First-principles data

compound  symmetry  theory  result
CdHg4Se5  I-4m2  DFT-PBEsol  ΔHf -0.27 eV atom⁻¹
TiSiC2  P3m1  DFT-PBE  bulk elastic modulus 181 GPa